DFT results

| formula | symmetry | system | theory | remark | result |
|---|---|---|---|---|---|
| Sc7Te | Cmcm, No. 63 | (001)-oriented surface, terminated by half a layer of ScTe, with Sc beneath | DFT (r2SCAN) | - | work function 3.57 eV |
| 2H β-GaSe | - | As at the Se position | r²SCAN+rVV10 with HSE06 band edges | - | transition level above valence band (0/-1) 0.06 eV; transition level below conduction band (0/-1) 1.82 eV |
| HI2Pu | R3m, No. 160 | - | hybrid DFT (HSE06) | - | theoretical layer band gap 2.87 eV |
| 2H-CuO2Y | P63/mmc, No. 194 | (21-30)-oriented surface, CuO2-terminated, with 2 Y beneath, from the bulk band edges | hybrid DFT (HSE06) | - | electron affinity 1.12 eV |
| Hf6NiSb2 | P-62m, No. 189 | (11-20)-oriented surface, Hf-terminated, with 2 Hf beneath | DFT (r2SCAN) | - | work function 4.00 eV |
| Bi2CoO3(SO4) | Pbcm | (010) surface, ending in BiO over 2 O | r²SCAN+U+rVV10 | - | moment within spheres of topmost atoms (Co) 2.54 μB |
| ordered Hf0.5Zr0.5O2 | Pc, No. 7 | La–Sc defect pair (La_Hf–Sc_Hf), ordered alloy | PBE0 | the host may rearrange around La_Hf–Sc_Hf(+2); the host may rearrange around La_Hf(+1); the host may rearrange around Sc_Hf(+1) | binding energy (positive if they attract) (La_Hf(+1) + Sc_Hf(+1) → La_Hf–Sc_Hf(+2)) 0.95 eV |
| CuAlTeS | Cc | (110) surface, ending in Cu over Te and Cu and, on the other side, ending in Te over Al | DFT (r2SCAN) | - | mean surface energy 0.43 J/m²; empty surface states below conduction bottom 0.27 eV; mean tensile surface stress averaged over directions 0.7 N/m |